Computed values

crystal	symmetry	functional	result
TaTiB₄	Immm, no. 71	r²SCAN	density of states at the Fermi level with spin-orbit coupling 0.23 per eV per atom; cohesive energy with SOC 7.09 eV atom⁻¹
TiPuAgS₄	Imma, no. 74	r²SCAN	4d-projected local density of states at the Fermi level per eV per silver atom 0.010; 6d-projected local density of states at the Fermi level per eV per plutonium atom 0.044; 5f-projected local density of states at the Fermi level per eV per plutonium atom 2.25; 3d-projected local density of states at the Fermi level per eV per titanium atom 0.48; 3p-projected local density of states at the Fermi level per eV per sulfur atom 0.030
Cu2ZnO3	Pmmn	r2SCAN+U	highest spin moment in any atom-centred sphere 0.63 μB; total energy of the lowest non-AM ordering minus that of the lowest AM ordering -60 meV per magnetic atom
C₁₃H₁₂N₄O₉S	P-1, no. 2	r2SCAN+rVV10	energy above the convex hull 358 meV/atom; atomization energy per atom 4.85 eV atom⁻¹; calculated density 1.80 g/cm3
C8H8N2O2	P-1	r2SCAN+rVV10 shifted to the HSE06 gap	threshold energy for direct absorption of 1 per micrometer 3.96 eV; computed offset of the absorption onset above the band gap 0.02 eV; threshold energy for direct absorption of 10 per micrometer 4.16 eV; direct absorption coefficient at 589 nm 0.00 per μm; maximum theoretical PV efficiency for a 0.5-micrometer-thick absorber (direct absorption only) 0.0 %
Cu5Zn	Amm2	r²SCAN	nearest-neighbour Cu–Cu distance 2.51 Å; Cu–Zn nearest-neighbor distance 2.55 Å
AgPt₂PdB	P4/mmm, no. 123	r²SCAN	volume 15 Å³/atom
Cu₃Ti	Pmmn, no. 59	r²SCAN	mean ε2 over 800–2500 nm (interband only, no Drude term) 32